Co2PtAl2 [I4/mmm, tetragonal] by SevenNet-l3i5 (machine-learned potential) -> lowest zone-center optical phonon frequency (negative if imaginary) 82.36 cm-1
ordered Al0.5Ga0.5N [P4/mmm, tetragonal], uniaxial strain ε = -0.5% along [110] by r2SCAN meta-GGA -> static dielectric constant 29.1
SbAuPdSn [P3m1, trigonal] by DFT (PBEsol) -> ΔHf -0.34 eV atom⁻¹
MgCdSn2O4 [P3m1, trigonal] by SevenNet-0 (machine-learned potential) -> ΔHf -1.34 eV atom⁻¹